transition-state theory on r2SCAN+rVV10 (no better than guessing on published processes) run on bare TiN(100) compared with a-Si₃N₄ terminated by 4.3 NH₂ and 4.3 NH groups per nm², initial uptake of RuO4 after the inhibitor CF3COOH (100 Pa; a layer with a one-molecule gap in each cell wherever it stays), precursor supplied at 10 Pa (remark: this method missed its lab check on sticking probabilities; first steps on ideal surfaces, not a film's selectivity; one patch of a glass that a learned potential made; the slab has a lower form; this approach missed its lab check on selectivity; uptake on Si3N4 is rough; uptake on TiN(100) is rough) finished: log10 of the uptake rate ratio, TiN(100) versus Si₃N₄, 150 °C = 52.7, log10 of the uptake rate ratio, TiN(100) versus Si₃N₄, 250 °C = 43.2, log10 of the uptake rate ratio, TiN(100) versus Si₃N₄, 350 °C = 36.8